DFT results

formula  space group  method  unscreened plasma frequency [eV]  RMS Fermi velocity [×10⁵ m/s]  interconnect figure of merit ρλ [×10⁻¹⁶ Ω m²]  smallest principal plasma frequency [eV]  largest principal value of ωp [eV]  ρ0λ along the best axis [×10⁻¹⁶ Ω m²]
Sn2Au4Y  R-3m  r2SCAN  5.33  7.57  13.9  4.41  5.74  12.3
ZnRh5Ca2As2  P4/mbm  r2SCAN  2.78  4.33  29.5  1.60  4.25  13.6
niobium gallium carbide MAX phase  P6_3/mmc  r2SCAN  4.52  5.07  13.4  2.83  5.17  10.8
InIr4Sr2Sb3  P-4m2  r2SCAN  3.19  4.24  22.3  1.96  3.65  16.9
CrFeRu2  Amm2  r2SCAN  3.00  2.16  13.2  2.14  3.96  8.06
Al4Au2Sr3  C2/m  r2SCAN  4.04  5.74  18.8  3.43  4.67  14.6
CoCuS4  P2_1/c  r2SCAN  2.77  3.62  26.1  2.62  2.92  23.8
Fe2Ni8In  C2/m  r2SCAN  5.13  4.22  11.3  4.92  5.43  9.62